| formula | space group | system | measured | theory | remark | result |
|---|---|---|---|---|---|---|
| TlSe-type InS2Tl | I4/mcm, tetragonal | (100)-oriented surface, 15.5 Å film | - | r2SCAN meta-GGA | - | conduction band minimum below the vacuum level 4.72 eV |
| antimonselite (Sb2Se3) | - | 2D slab, 2 layers | bulk Sb2Se3 (orthorhombic, Pnma): band gap 1.2 eV | rev-vdW-DF2 | - | calculated band gap 0.73 eV |
| Ga2SeS | - | neutral Se vacancy in a sheet, 36-atom cell | - | HSE06 hybrid DFT | doubtful: the k-mesh, or the interpolation on it, may be too coarse | calculated widest band gap in the vicinity of the Fermi level 1.482 eV; calculated electronic gap between occupied and empty levels 1.482 eV |
| Sn | Cmce, orthorhombic | (001)-oriented surface, 9.7 Å film | Sn (I41/amd): mean surface energy 0.68 J/m² (solid at melting point) | r2SCAN meta-GGA | doubtful: it includes the strain energy of another functional's geometry | surface formation energy 0.28 J/m^2 |
| Mg2CdZnO4 | P3m1 | - | - | DFT (PBEsol) | - | me* 0.23 m_e |
| Ga2AsBi | R3m | (11-20) surface, 6.4 Å film | - | PET-OMat-S (machine-learned potential) | - | surface formation energy 0.35 J/m^2 |
| AsBInP | Pmn21, orthorhombic | (100)-oriented surface, 3.7 Å film | - | HSE06@PBE | - | conduction band minimum below the vacuum level 3.84 eV |
| Pd12Zr2GeSi3 | P-6 | - | - | DFT (PBE) | - | enthalpy of formation -0.62 eV/atom |
| Cd3Hg3S2Se4 | P3m1, trigonal | phosphorus at the selenium position (site 2 of 4), 1 in 12 | - | DFT (PBEsol) | doubtful: it includes the strain energy of another functional's geometry | substitution energy E_sub 1.30 eV |
| ordered In0.4Sc0.6N | Immm, orthorhombic | - | - | optB88-vdW | - | calculated band gap 1.16 eV |
| C49 Si2Zr | - | neutral zirconium interstitial, 30-atom cell | - | r2SCAN meta-GGA | - | maximum host-atom displacement 2.054 Å |
| L12 Ni3Fe | Pm-3m | (111) surface, 6.0 Å film | - | DFT (PBEsol) | - | surface formation energy 2.40 J/m^2 |
| ScVAlAs | Pmn21 | (100) surface, 5.6 Å film | - | BLYP | doubtful: it includes the strain energy of another functional's geometry | surface formation energy 0.61 J/m^2 |
| ordered Ge0.25Si0.75O2 | Cmmm, orthorhombic | neutral antisite germanium on the silicon sublattice (site 1 of 2), 24-atom cell, from the pure elements | - | MACE-MPA-0 (machine-learned potential) | - | defect formation energy 3.10 eV |
| R-MnO2 | - | (100)-oriented surface, 18.1 Å film | - | DFT-LDA | not the ground state | ⟨dNN⟩ 1.839 Å; z_max − z_min of the slab's atomic positions 17.53 Å; minimum distance between any two atoms 1.784 Å |
| S3Sb2 | R-3m, rhombohedral | 2D slab, 3 layers | bulk S3Sb2 (stibnite, Pnma): band gap 1.72 eV | HSEsol | - | calculated band gap 0.67 eV |